crystal	system	theory	remark	shift of the vacuum level from the unmodified surface (against the potential deep in the slab) [eV]
amorphous HfO2 with 6.7 OH per nm², after replacing 0.8 OH per nm² by Cl	1.20 nm² cell	r2SCAN+rVV10	one patch of a glass that a learned potential made	0.63
partially I-substituted Si(100)-(2×1):H (one H per dimer atom, 5.1 H nm⁻² exchanged for I)	1.18 nm² cell	RPBE//r2SCAN+rVV10	r2SCAN+rVV10 missed its lab check on level shifts	0.44